Simulation summary

| Crystal | Space group | Case | Method | Result |
|---|---|---|---|---|
| Pt9CrTi2 | P4/mmm | - | DFT (r2SCAN) | near-Fermi-level density of states (DOS, window half-width ≈ 0.4 eV) 0.635 states/eV per atom; spin polarisation near the Fermi level 35.87 %; maximum site-projected spin moment 3.435 μ_B |
| Re2WS2Se2Te2 | P3m1 | - | DFT-LDA | near-Fermi-level density of states (DOS, window half-width ≈ 0.4 eV) 0.534 states/eV per atom |
| Ga3Pt5 | Pbam | ε = -3% along [001], all other strain components zero | DFT (PBEsol) | near-Fermi-level density of states (DOS, window half-width ≈ 0.4 eV) 0.282 states/eV per atom; ΔE vs. the undeformed cell 13.03 meV atom⁻¹; uniaxial tensile stress (negative in compression) -9.759 GPa |
| Nb15Sn | Pm-3m | - | OFR2 | near-Fermi-level density of states (DOS, window half-width ≈ 0.4 eV) 1.163 states/eV per atom |
| Bi9Cd4Sr9 | Pbam | under biaxial strain of +2% in the (010) plane, other dimensions fixed | hybrid DFT (HSE06) | near-Fermi-level density of states (DOS, window half-width ≈ 0.4 eV) 0.255 states/eV per atom; ΔE vs. the undeformed cell 6.517 meV atom⁻¹; ⟨σ∥⟩ (tension positive) 1.405 GPa |
| Ti8Ir3Cu5 | P4mm | - | mBEEF | near-Fermi-level density of states (DOS, window half-width ≈ 0.4 eV) 0.867 states/eV per atom |
| SnAuSb | P213 | +2% (001) biaxial strain | DFT (PBEsol) | near-Fermi-level density of states (DOS, window half-width ≈ 0.4 eV) 0.433 states/eV per atom; ΔE vs. the undeformed cell 8.559 meV atom⁻¹; ⟨σ∥⟩ (tension positive) 2.573 GPa |
| Zr5HfC3N3 | Cm | under biaxial strain of -3.6% in the (001) plane, other dimensions fixed | DFT (r2SCAN) | near-Fermi-level density of states (DOS, window half-width ≈ 0.4 eV) 0.263 states/eV per atom; ΔE vs. the undeformed cell 65.61 meV atom⁻¹; ⟨σ∥⟩ (tension positive) -25.34 GPa |